Calculated properties

DFT (r2SCAN) run on Ba₇Cu₅ in C2/m, #12 finished: modulus of rigidity = 8 GPa, Young's modulus = 20 GPa